First-principles data

crystal  symmetry  method  remark  result
Bi2Sn2Ni3  C2/m  DFT-LDA  doubtful: it includes the strain energy of another functional's geometry  formation energy 0.0 eV per atom
Ta3CN2  R32  LDA (VWN)  -  computed band gap 0.0 eV